{"formula": "aluminum (Al)", "sg": "Fm-3m", "case": "uniaxial tension along [111] superimposed on a constant hydrostatic tensile stress of 2 GPa, other stress components relaxed, stress and strain relative to the hydrostatic state", "xc": "DFT (r2SCAN)", "minimum eigenvalue of the acoustic tensor at 10% tensile strain [GPa]": 17.3, "minimum eigenvalue of the acoustic tensor at 15% tensile strain [GPa]": 9.4}
{"formula": "gaseous RuI2(CO)4", "case": "name: tetracarbonyldiiodoruthenium", "xc": "ωB97M-V//ωB97X-D3(BJ)", "remark": "not checked against measurements", "vertical ionization energy [eV]": 8.46, "IP_ad (cation rearranges during geometry optimization) [eV]": 8.03, "electron affinity (adiabatic, anion in loosely held pieces) [eV]": 1.71}
{"formula": "non-crystalline In–Ga–Zn oxide with [In]:[Ga]:[Zn] = 1:2:1", "case": "O atom (bonded to 1 In, 1 Ga and 2 Zn; 3.09 Å from the defect) at interstitial H (charge -1; as H on metal; nearest metals Ga at 1.6 Å, Zn at 2.1 Å, Ga at 2.7 Å, Ga at 3.1 Å and Ga at 3.2 Å)", "xc": "DFT (r2SCAN)", "remark": "not checked against measurements; a learned potential made the glass; usually not the lowest form at this charge; includes a lasting rearrangement of the glass; without the cell's charged background, about 0.2 eV higher per unit of positive charge; with the core hole its sign may differ", "O 1s BE shift (initial state only) vs. mean O BE of the defect-free film [eV]": 0.10, "O 1s binding energy shift in the initial-state approximation, relative to the same atom without the defect [eV]": -0.01}
{"formula": "wurtzite-type AlN with gadolinium substituted on 8.33% of the cation sites", "case": "cell and ions relaxed to zero stress, one Al44Gd4N48 SQS cell, single ferroelectric domain", "xc": "DFT (LDA)", "remark": "the same calculation in r2SCAN+rVV10 missed its lab check", "d33 piezoelectric coefficient [pm/V]": 8.1, "d31 piezoelectric coefficient [pm/V]": -3.4, "d15 piezoelectric coefficient [pm/V]": -3.8, "effective d33,f of a film clamped by its substrate, along c [pm/V]": 5.51}